Calculated properties

Within r²SCAN, NbGaSr₂O₆ [C2/m] is found to have a strontium electric field gradient (Vzz) of -1.46 ×10²¹ V/m², an asymmetry parameter of the electric field gradient at Sr of 0.47, an unsigned quadrupole coupling constant (QCC) of Sr of 10.8 MHz, a highest pure quadrupole resonance frequency of strontium of 1.76 MHz, a gallium electric field gradient (Vzz) of 0.21 ×10²¹ V/m² and an asymmetry parameter of the electric field gradient at Ga of 0.27. Within r2SCAN+U, Cr₃CuO₈ [C2/m] is found to have an average Bader volume per Cu atom of 10.3 Å3, an average Bader volume per Cr atom of 7.4 Å3 and an average Bader volume per O atom of 13.8 Å3. Within r²SCAN, Bi₂AgTi₆ [P6̄2m] is found to have a formation energy of -0.04 eV per atom. TcY₃K₃O₈ [R3̄m] was studied in r2SCAN shifted to the HSE06 gap, where its ordinary-ray index of refraction at a wavelength of 589 nm equals 1.91 and its RI at 589 nm (along c) equals 1.78.